First-principles data

crystal; case; method; remark; Arrhenius activation energy of the reaction from the adsorbed state (250 °C) [eV]; log10 of the prefactor of the reaction from the adsorbed state in s⁻¹ (250 °C); log10 of the rate constant of the reaction from the adsorbed state in s⁻¹ (250 °C); log10 of the reverse rate constant in s⁻¹ (250 °C); Arrhenius activation energy of desorption of the gaseous product (250 °C) [eV]; log10 of the prefactor of desorption of the gaseous product in s⁻¹ (250 °C)
methylated a-SiO2 representing SiOCH, with surface densities of 2.8 nm⁻² for Si-CH3 and 1.4 nm⁻² for OH; "reaction Ru(tmm)(CO)3 → Ru(tmm)(CO)2* + CO (Ru(tmm)(CO)3 = tricarbonyl(trimethylenemethane)ruthenium) at a full inhibitor layer of (dimethylamino)trimethylsilane (bound by SiMe3(NMe2) + H* → SiC3H9* + C2H7N; 0.7 per nm²), supercell area 1.45 nm², p_gas = 10 Pa"; transition-state theory on r2SCAN+rVV10; "not checked against measurements; one patch of a glass that a learned potential made; the slab may have a lower form; with estimated vibrations"; 1.86; 13.1; -4.9; 10.9; 0.19; 14.0